Simulation summary

amorphous SiO2 film surface with an areal OH density of 4.1/nm², reaction O-H* + Ru(EtCp)(dmpd) → O-Ru(EtCp)* + Hdmpd (Ru(EtCp)(dmpd) = (2,4-dimethylpentadienyl)(ethylcyclopentadienyl)ruthenium) at a full inhibitor layer of (dimethylamino)trimethylsilane (bound by SiMe3(NMe2) + H* → SiC3H9* + C2H7N; 2.8 per nm²), less one molecule per cell,, 1.45 nm² cell, gas at 10 Pa | transition-state theory on ωB97M-V//r²SCAN+rVV10 (remark: not checked against measurements; one patch of a glass that a learned potential made; the slab has a lower form; with estimated vibrations) | E_a,des of the gaseous product at 250 °C (Arrhenius) 1.15 eV | log10 k_des (k_des in s⁻¹) for the gaseous product at 250 °C 8.6
amorphous Si3N4 with 4.3 NH2 and 4.3 NH per nm², reaction NH2* + CF3COOH → O2CCF3* + NH3, 1.16 nm² cell, gas at 10 Pa | transition-state theory on rev-vdW-DF2//r²SCAN+rVV10 (remark: not checked against measurements; its edge-sharing tetrahedra may be unusually reactive; one patch of a glass that a learned potential made; the slab has a lower form) | E_a,des of the gaseous product at 250 °C (Arrhenius) 0.36 eV | log10 k_des (k_des in s⁻¹) for the gaseous product at 250 °C 11.6
amino-functionalized HfO2(001) (monoclinic phase, μ-NH2 coverage 3.8/nm², μ-OH coverage 3.8/nm²), reaction NH2* + BuSH → SBu* + NH3 (BuSH = butanethiol), 1.06 nm² cell, gas at 10 Pa | transition-state theory on r²SCAN+rVV10 (remark: not checked against measurements; the slab has a lower form) | E_a,des of the gaseous product at 250 °C (Arrhenius) 0.46 eV | lg(A/s⁻¹), desorption of the gaseous product, T = 250 °C 16.3 | log10 k_des (k_des in s⁻¹) for the gaseous product at 250 °C 11.8
amorphous Al2O3 film surface with an areal OH density of 7.2/nm², reaction O-H* + MoOF4 → O-MoOF3* + HF at a full inhibitor layer of acetylacetone (enol) (bound by Hacac + OH* → C5H7O2* + H2O; 3.6 per nm²), less one molecule per cell,, 1.11 nm² cell, gas at 10 Pa | transition-state theory on r²SCAN+rVV10 (remark: not checked against measurements; one patch of a glass that a learned potential made; the slab has a lower form; with estimated vibrations) | E_a,des of the gaseous product at 400 °C (Arrhenius) 0.36 eV | lg(A/s⁻¹), desorption of the gaseous product, T = 400 °C 14.2 | log10 k_des (k_des in s⁻¹) for the gaseous product at 400 °C 11.5
Si0.5Ge0.5(100), with OH on each dimer's Si and H on its Ge, on alternate sides of the row, reaction OH* + BuSH → SBu* + H2O (BuSH = butanethiol), 1.22 nm² cell, gas at 10 Pa | transition-state theory on HSE06-D3(BJ)//r²SCAN+rVV10 (remark: not checked against measurements; one random arrangement of the alloy; with estimated vibrations) | E_a,des of the gaseous product at 250 °C (Arrhenius) 0.38 eV | log10 k_des (k_des in s⁻¹) for the gaseous product at 250 °C 12.9
amorphous Ta2O5 with 4.7 OH per nm², reaction O-H* + MoO2(acac)2 → O-MoO2(acac)* + Hacac (MoO2(acac)2 = bis(acetylacetonato)dioxomolybdenum), 1.27 nm² cell, gas at 10 Pa | transition-state theory on r²SCAN+rVV10 (remark: not checked against measurements; one patch of a glass that a learned potential made; the slab has a lower form) | E_a,des of the gaseous product at 250 °C (Arrhenius) 1.04 eV | lg(A/s⁻¹), desorption of the gaseous product, T = 250 °C 18.5 | log10 k_des (k_des in s⁻¹) for the gaseous product at 250 °C 8.5